DFT results

r2SCAN run on Ni2GaS3 (Cc) finished: theoretical density = 4.43 g/cm3, formation energy ΔE_cp relative to the most competing phases = 48 meV per atom, E_coh per atom = 4.07 eV atom⁻¹, density of states at the Fermi level = 0.09 per eV per atom
r2SCAN+rVV10 run on Ba3SiO5 (I4/mcm) finished: theoretical density = 5.84 g/cm3, formation energy ΔE_cp relative to the most competing phases = -10 meV per atom, E_coh per atom = 6.09 eV atom⁻¹
r2SCAN run on Y3GaC (Pm-3m) finished: theoretical density = 5.06 g/cm3, formation energy ΔE_cp relative to the most competing phases = 8 meV per atom, E_coh per atom = 5.17 eV atom⁻¹, density of states at the Fermi level = 0.07 per eV per atom
r2SCAN run on KCrSnS4 (Pm) finished: theoretical density = 3.25 g/cm3, formation energy ΔE_cp relative to the most competing phases = 17 meV per atom, E_coh per atom = 3.78 eV atom⁻¹ [experiment: KCrSnS4 (trigonal): density = 3.06 g/cm³ (115 K, calculated from X-ray cell)]
r2SCAN+U+rVV10 run on CuMnVO4 (Cmcm) finished: theoretical density = 4.82 g/cm3, formation energy ΔE_cp relative to the most competing phases = -2 meV per atom
r2SCAN+U run on wolframite-type NiMoO4 (P2/c) finished: theoretical density = 5.69 g/cm3, formation energy ΔE_cp relative to the most competing phases = -65 meV per atom
r2SCAN run on MgTiNi (P4/nmm) finished: theoretical density = 4.62 g/cm3, formation energy ΔE_cp relative to the most competing phases = 42 meV per atom, E_coh per atom = 3.91 eV atom⁻¹, density of states at the Fermi level = 0.86 per eV per atom
r2SCAN+rVV10 run on BaIn2As2 (P6_3/mmc) finished: theoretical density = 5.75 g/cm3, formation energy ΔE_cp relative to the most competing phases = 7 meV per atom, E_coh per atom = 3.53 eV atom⁻¹, density of states at the Fermi level = 0.00 per eV per atom
r2SCAN+rVV10 run on Sn3WO6 (C2/c) finished: theoretical density = 6.50 g/cm3, formation energy ΔE_cp relative to the most competing phases = 35 meV per atom, E_coh per atom = 5.39 eV atom⁻¹
r2SCAN run on NiGa2Se4 (P-3m1) finished: theoretical density = 5.24 g/cm3, formation energy ΔE_cp relative to the most competing phases = -17 meV per atom, E_coh per atom = 3.54 eV atom⁻¹
PBEsol run on Zr5Ga4 (P6_3/mcm) finished: theoretical density = 7.21 g/cm3, formation energy ΔE_cp relative to the most competing phases = 29 meV per atom, density of states at the Fermi level = 1.08 per eV per atom
r2SCAN run on Heusler Co2FeGa finished: theoretical density = 8.88 g/cm3, formation energy ΔE_cp relative to the most competing phases = -14 meV per atom, E_coh per atom = 4.48 eV atom⁻¹, density of states at the Fermi level = 0.34 per eV per atom
r2SCAN run on RbMoSbO6 (Ima2) finished: theoretical density = 4.81 g/cm3, formation energy ΔE_cp relative to the most competing phases = -22 meV per atom, E_coh per atom = 4.85 eV atom⁻¹
r2SCAN run on Lu3Sb2Se (Immm) finished: theoretical density = 8.99 g/cm3, formation energy ΔE_cp relative to the most competing phases = 1 meV per atom, E_coh per atom = 4.85 eV atom⁻¹, density of states at the Fermi level = 0.26 per eV per atom
r2SCAN+D4 run on Bi4Te3Se3 (R3m) finished: theoretical density = 7.49 g/cm3, formation energy ΔE_cp relative to the most competing phases = 1 meV per atom
r2SCAN run on AlGeO3 (P-31m) finished: theoretical density = 4.20 g/cm3, formation energy ΔE_cp relative to the most competing phases = 18 meV per atom, E_coh per atom = 5.64 eV atom⁻¹